A surface Ni atom (bonded to H and 5 Si, and to Si of the adsorbate; 0.2 Å above the adsorbate-free surface's top heavy atom) beside intact adsorbed trisilylamine on bare NiSi(010), in the setting Pnma, whose b is the shortest axis (coverage 0.89 per nm²) was studied in RPBE ΔSCF on r²SCAN+rVV10 geometries (remark: its lab check passed, but had no case like this; the thin slab distorts; the surface is metastable, as it has a lower form; partly dissociated, with a bond stretched by over 18%; at best metastable, as a reacted form is lower), where its Ni 2p3/2 CLS relative to the substrate component equals -0.54 eV.